Calculated properties

SCAN run on triclinic indium gallium aluminum nitride (In3GaAl2N6) (P1), O dopant on a N site (site 2 of 6), site fraction 1/12 (remark: doubtful: it includes the strain energy of another functional's geometry) finished: substitution energy = -1.92 eV
r2SCAN+rVV10 run on cubic Na3AsSe3 (P213), P dopant on an As site, site fraction 1/4 (remark: doubtful: it includes the strain energy of another functional's geometry) finished: substitution energy = 0.15 eV
r2SCAN+D3(BJ) run on Sc2InN3 (Immm), Ge substituting for N (site 1 of 2), 1 in 15 (remark: doubtful: it includes the strain energy of another functional's geometry) finished: substitution energy = 6.39 eV
r²SCAN run on trigonal Ga2NP (P3m1), Se dopant on a P site, site fraction 1/9 finished: substitution energy = 0.04 eV
PET-MAD-S 1.6 (machine-learned potential) run on trigonal SnPtSSe3 (P3m1), P dopant on a Se site (site 1 of 3), site fraction 1/12 (remark: doubtful: it includes the strain energy of another functional's geometry) finished: substitution energy = 0.89 eV
GGA-PBEsol run on NaCl-type strontium telluride, I dopant on a Te site, site fraction 1/16 (remark: doubtful: it includes the strain energy of another functional's geometry) finished: substitution energy = 0.36 eV
PET-OMat-S (machine-learned potential) run on monoclinic Ga2Al5As5Sb2 (Cm), Sn dopant on an Al site (site 1 of 5), site fraction 1/15 finished: substitution energy = 1.13 eV
PET-MAD-S 1.6+D3(BJ) (machine-learned potential) run on cubic indium arsenide (InAs) (Pa-3), Sn dopant on an In site, site fraction 1/16 finished: substitution energy = 0.43 eV
LDA run on orthorhombic ordered Sc0.5Al0.25In0.25N (Pmm2), C dopant on a N site (site 2 of 4), site fraction 1/16 (remark: doubtful: the cells may differ in a second way, such as a distortion that only some of them made, so their differences needn't come from the stated change) finished: substitution energy = 4.26 eV
LDA run on Ta3AlC2 MAX phase, Si dopant on an Al site, site fraction 1/8 finished: substitution energy = 0.23 eV
PET-OMat-S (machine-learned potential) run on monoclinic titanium iridium silicide (Ti3IrSi4) (Pm), Zn dopant on a Si site (site 1 of 4), site fraction 1/16 finished: substitution energy = 0.69 eV
PET-OMAD-S+D3(BJ) (machine-learned potential) run on rhombohedral ordered MgS0.5Se0.5 (R3m), Br dopant on a Se site (site 1 of 2), site fraction 1/8 finished: substitution energy = 0.20 eV
GGA-PBEsol run on CdZnSSe (P3m1), Br substituting for Se, 1 in 9 finished: substitution energy = 0.58 eV
PET-MAD-S 1.6 (machine-learned potential) run on monoclinic Mo3Al8 intermetallic (C2/m), In dopant on an Al site (site 1 of 4), site fraction 1/24 finished: substitution energy = 1.21 eV
GGA-PBEsol run on monoclinic ordered In0.4Al0.6Sb0.4As0.6 (Cm), Sn dopant on a Sb site (next to 1 Al and 3 In), site fraction 1/6 (remark: doubtful) finished: substitution energy = 0.64 eV
r²SCAN run on C15 ZrV2 (Fd-3m), Ta substituting for Zr, 1 in 8 finished: substitution energy = -0.46 eV
r2SCAN+rVV10 run on monoclinic PtPdTe2S2 (Pm), Br dopant on a S site (next to 2 Pd and 1 Pt), site fraction 1/8 (remark: doubtful: it includes the strain energy of another functional's geometry) finished: substitution energy = 0.10 eV
SCAN run on In3PAs2 (Pmm2), Se substituting for P, 1 in 4 (remark: doubtful: it includes the strain energy of another functional's geometry) finished: substitution energy = 0.01 eV
r²SCAN run on TaRe (Cmmm), Mo substituting for Re, 1 in 16 (remark: doubtful: it includes the strain energy of another functional's geometry) finished: substitution energy = 0.01 eV
MACE-MPA-0 (machine-learned potential) run on rhombohedral ordered NiGe0.25Si0.75 (R3), Ag dopant on a Ni site (next to 1 Ge, 6 Ni and 6 Si), site fraction 1/16 finished: substitution energy = 2.54 eV
GGA-PBEsol run on rock-salt lead telluride, As dopant on a Te site, site fraction 1/16 (remark: doubtful) finished: substitution energy = 1.10 eV
MACE-MPA-0 (machine-learned potential) run on fcc cobalt, vanadium at a substitutional site, site fraction 1/27 finished: substitution energy = -0.16 eV
vdW-DF-cx run on hexagonal GeSiCSn (P63mc), In dopant on a Ge site, site fraction 1/8 (remark: doubtful: it includes the strain energy of another functional's geometry) finished: substitution energy = 1.30 eV
GGA-PBE run on SnSi5C6 (P3m1), P substituting for C (site 1 of 6), 1 in 18 finished: substitution energy = 1.73 eV
SevenNet-l3i5 (machine-learned potential) run on dolomite-type BaB2TiO6 (R-3), Sb substituting for Ti, 1 in 4 finished: substitution energy = 5.90 eV
PET-OMat-S (machine-learned potential) run on rhombohedral ordered In0.5Ga0.5AlO3 (R3), Zn dopant on a Ga site, site fraction 1/4 finished: substitution energy = 2.10 eV
PET-OMat-S (machine-learned potential) run on tetragonal ordered Sc0.5In0.5N (P4/mmm), Cd dopant on an In site, site fraction 1/8 finished: substitution energy = 1.29 eV
r²SCAN run on rhombohedral ordered Ge0.75Si0.25O2 (R-3), Ga dopant on a Ge site, site fraction 1/6 finished: substitution energy = 0.67 eV
GGA-PBEsol run on orthorhombic tantalum pentoxide (Ta2O5) (Cmmm), Ge dopant on a Ta site, +0.8% (001) epitaxial strain, dopant fraction 1/12 finished: substitution energy = 6.45 eV
SevenNet-l3i5 (machine-learned potential) run on trigonal RhPt2 intermetallic (P-3m1), Au dopant on a Rh site, +1.5% biaxial strain in the (0001) plane (cubic {111}), 1 in 9 substituted finished: substitution energy = 0.28 eV
GGA-PBEsol run on TaNbMo4P6 (Cm), As substituting for P (site 2 of 3), 1 in 12 finished: substitution energy = 0.94 eV
PET-OMat-S (machine-learned potential) run on orthorhombic ordered SrNiSi0.5Ge0.5 (Pmm2), Al dopant on a Ge site, site fraction 1/4 finished: substitution energy = 0.83 eV